{"compound": "SrAg4", "space_group": "I4/mmm", "system": "-1.6% biaxial strain in the (100) plane", "method": "AM05", "calculated band-gap energy [eV]": 0.00}